| Crystal | Symmetry | System | Theory | Remark | Substitution energy [eV] |
|---|---|---|---|---|---|
| Nb₃Al₂C | P4₁32 | O_C defect, 1-in-4 replacement | MS-PBEl | - | -2.32 |
| Ca4MgAu | F-43m | Ag substituting for Mg, 1 in 4 | DFT (r2SCAN) | - | -0.14 |
| LuFe4B | P6/mmm | C substituting for B, 1 in 6 | DFT (r2SCAN) | - | 0.78 |
| Nb₂Mo₃N₅ | P6̄m2 | C_N defect (site 3 of 3), 1-in-20 replacement | DFT (r2SCAN) | - | -0.15 |
| Ga₂AlAs₂Sb | P3m1 | Te_As defect (site 1 of 4), 1-in-12 replacement | DFT (PBEsol) | doubtful | 0.55 |
| Zr₃Se₂Te₄ | P3̄m1 | As_Se defect, 1-in-8 replacement | DFT (r2SCAN) | doubtful: it includes the strain energy of another functional's geometry | 1.88 |
| tantalum dioxyfluoride (TaO₂F) | Ima2 | vanadium dopant on a Ta site, 1-in-8 replacement | hybrid DFT (HSE06) | doubtful: it includes the strain energy of another functional's geometry | 2.62 |
| PdAgZn₂ | Fm3̄m | Pt_Pd defect, 1-in-8 replacement | DFT (PBEsol) | - | -0.05 |
| La₂W₂O₉ | P1̄ | S_O defect (site 7 of 9), 1-in-18 replacement | r²SCAN+D3(BJ)-ATM | - | 3.82 |
| MgZnGaAl₂ | I4mm | Pb_Mg defect, 1-in-5 replacement | r²SCAN+SOC | - | 0.85 |
| strontium metasilicate (SrSiO₃) | Pm3̄m | Bi_Si defect, 1-in-8 replacement | rev-vdW-DF2 | doubtful: it includes the strain energy of another functional's geometry | 6.10 |
| 2H-molybdenum ditelluride | - | Mn_Mo defect, 1-in-8 replacement | PET-OMat-S (machine-learned potential) | doubtful: it includes the strain energy of another functional's geometry | 0.87 |